First-principles data

According to HSE06, tetragonal NaMg4Sb3 (space group P4/mmm, No. 123) (at 2 GPa) (remark: doubtful: two programs disagree under PBEsol) has a min. optical phonon freq. at Γ (imag. as negative) of -29.77 cm^-1.